We ran hybrid DFT (HSE06) on rhombohedral PbTi(BO₃)₂ [R3̄] and found that its theoretical band gap is 3.98 eV. When monoclinic RbTe₉ [C2] (nonmagnetic calculation) is calculated with r2SCAN+rVV10, the theoretical band gap is 0.00 eV. We ran hybrid DFT (HSE06) on Na3SbS4 [I-43m] and found that its theoretical band gap is 3.17 eV. We ran r2SCAN+rVV10 on orthorhombic K₄TiSe₄ [Pnma] and found that its theoretical band gap is 2.47 eV. We ran evGW0 on cubic Tl₃VSe₄ [I4̄3m] and found that its theoretical band gap is 2.68 eV. We ran DFT (PBEsol) on tetragonal Mg₂AuSn₂ [P4̄m2] and found that its theoretical band gap is 0.00 eV. When tetragonal Li₅Sc₃ [P4/mmm] is calculated with DFT (r2SCAN), the theoretical band gap is 0.00 eV. When rhombohedral La₂TeF₄ [R3̄m] is calculated with hybrid DFT (HSE06), the theoretical band gap is 3.22 eV. When Dion–Jacobson RbBiNb₂O₇ is calculated with hybrid DFT (HSE06), the theoretical band gap is 3.97 eV. When rhombohedral Ge₂TeBr₂ [R3̄m] is calculated with r2SCAN+rVV10, the theoretical band gap is 1.51 eV. When Tl2MgSiSe4 [I-42m] is calculated with an optimally tuned hybrid with spin-orbit coupling, the theoretical band gap is 1.18 eV. We ran G0W0 with spin-orbit coupling on rhombohedral PtSnF₆ [R3̄] and found that its theoretical band gap is 3.62 eV. We ran G0W0 with spin-orbit coupling on alpha-rubidium azide and found that its theoretical band gap is 7.73 eV. When rhombohedral Ba₂(BH₄)As [R3m] is calculated with hybrid DFT (HSE06), the theoretical band gap is 1.63 eV. When tetragonal KPb₂Br₅ [I4/mcm] is calculated with DD-r2SCANH with spin-orbit coupling, the theoretical band gap is 3.91 eV. In experiments on KPb2Br5 (monoclinic, P21/c), the band gap is 4.12 eV. When trigonal bismuth telluroiodide (BiTeI) [P3m1] is calculated with hybrid DFT (HSE06), the theoretical band gap is 1.60 eV. In experiments on BiTeI (P3m1), the band gap is 0.38 eV. When chalcopyrite BeGeP₂ is calculated with hybrid DFT (HSE06), the theoretical band gap is 1.61 eV. We ran hybrid DFT (HSE06) on monoclinic lithium difluorophosphate (LiPO₂F₂) [C2/m] and found that its theoretical band gap is 7.64 eV. When orthorhombic Cs₂LiAuO₂ [Fmmm] is calculated with DFT (r2SCAN), the theoretical band gap is 2.03 eV. When CsCo2TaS6 [P-31m] is calculated with DFT (r2SCAN), the theoretical band gap is 0.97 eV. We ran hybrid DFT (HSE06) on orthorhombic ammoniated mercury (Hg(NH₂)Cl) [Pmma] and found that its theoretical band gap is 3.83 eV. When WNiB2 [Pnma] is calculated with DFT (r2SCAN), the theoretical band gap is 0.00 eV. We ran r2SCAN+rVV10 on rhombohedral TlLuTe₂ [R3̄m] and found that its theoretical band gap is 0.00 eV. When rhombohedral TlGaO₂ [R32] is calculated with G0W0 with spin-orbit coupling, the theoretical band gap is 3.89 eV.